Compound	Symmetry	Functional	Shear elastic modulus [GPa]	Modulus of elasticity [GPa]
CsRb(SH)(SeH)	P2$_{1}$	r²SCAN+rVV10	5	14